## Bi3SbO7 in P-1, triclinic, (110) face
DFT-r2SCAN results
EA (semi-local DFT): 1.98 eV
semilocal ionization energy: 4.82 eV

## HgLiAsO4 in I-4, tetragonal, (100) face
r²SCAN+rVV10 results
EA (semi-local DFT): 5.89 eV
semilocal ionization energy: 8.01 eV

## ZnGeAsP in I212121, (110) surface
r²SCAN+rVV10 results
remark: about 0.4 eV less on a face of like energy
EA (semi-local DFT): 4.04 eV
semilocal ionization energy: 5.23 eV

## Ga2Ba3O6 in I4/mmm, tetragonal, (001) face
DFT-r2SCAN results
EA (semi-local DFT): 2.30 eV
semilocal ionization energy: 3.71 eV

## CdCu2SiTeS3 in Cm, monoclinic, (111) face
DFT-r2SCAN results
remark: a learned potential puts a cut that couldn't be used 0.12 J/m² lower
EA (semi-local DFT): 4.15 eV
semilocal ionization energy: 5.17 eV

## AlZnSbTe in R3m, rhombohedral, (11-20) face
r²SCAN+rVV10 results
EA (semi-local DFT): 3.37 eV
semilocal ionization energy: 5.10 eV

## SnZnLi2S4 in Pc, monoclinic, (010) face
r²SCAN+rVV10 results
EA (semi-local DFT): 3.82 eV
semilocal ionization energy: 6.53 eV

## In7AlAs8 in F-43m, (110) surface
r²SCAN+rVV10 results
EA (semi-local DFT): 4.75 eV
semilocal ionization energy: 5.15 eV

## SnHgTl2Se4 in I-42m, tetragonal, (110) face
r²SCAN+rVV10 results
remark: about 1.0 eV more on a face of like energy
EA (semi-local DFT): 3.59 eV
semilocal ionization energy: 4.40 eV

## ErVO4 in I41/a, (001) surface
r²SCAN+rVV10 results
remark: 4f levels left out
EA (semi-local DFT): 4.63 eV
semilocal ionization energy: 7.68 eV

## FeMnBiSrO6 in R3, rhombohedral, (11-20) face
r²SCAN+U+rVV10 results
remark: a learned potential puts a cut that couldn't be used 0.21 J/m² lower
EA (semi-local DFT): 4.88 eV
semilocal ionization energy: 6.45 eV

## SiO2 in I-42d, (110) surface
r²SCAN+rVV10 results
EA (semi-local DFT): 3.73 eV
semilocal ionization energy: 10.29 eV
expt.: SiO2 (amorphous): electron affinity 0.9 eV (300 K, approximate), ionisation energy 9.4 eV

## Ca5Al2Sb6 in Pbam, (110) surface
r²SCAN+rVV10 results
remark: about 0.6 eV less on a face of like energy
EA (semi-local DFT): 4.28 eV
semilocal ionization energy: 4.62 eV

## Nd3NS3 in Pnma, (100) surface
r²SCAN+rVV10 results
remark: 4f levels left out
EA (semi-local DFT): 3.54 eV
semilocal ionization energy: 4.93 eV

## Cd4Ta2O9 in P-3c1, (0001) surface
DFT-r2SCAN results
EA (semi-local DFT): 2.87 eV
semilocal ionization energy: 5.70 eV

## Ti4Sr3BaO12 in Im-3m, cubic, (110) face
r²SCAN+rVV10 results
remark: about 0.4 eV less on a face of like energy; a learned potential puts a cut that couldn't be used 0.15 J/m² lower
EA (semi-local DFT): 4.11 eV
semilocal ionization energy: 6.37 eV